DFT results

According to r2SCAN, Ni5CuIn2 (space group Pbam) has a nearest neighbours (Ni–Cu) of 2.60 Å, a nearest neighbours (Ni–In) of 2.60 Å and a nearest neighbours (Ni–Ni) of 2.60 Å.